- SnCuAg2 [P4/mmm]: HSE06 (remark: without LO-TO splitting) highest phonon wavenumber at q = 0 (without LO–TO splitting) 154 cm⁻¹
- PbZnSeTe [Cc]: r2SCAN (remark: doubtful: this method may have relaxed the cell to another structure than the given one; without LO-TO splitting) highest phonon wavenumber at q = 0 (without LO–TO splitting) 207 cm⁻¹
- Cd5SSe3Te [Imm2]: r2SCAN (remark: without LO-TO splitting) highest phonon wavenumber at q = 0 (without LO–TO splitting) 253 cm⁻¹
- CoRhFeSi [F-43m], -1% uniaxial strain parallel to [001]: r2SCAN (remark: without LO-TO splitting) highest phonon wavenumber at q = 0 (without LO–TO splitting) 296 cm⁻¹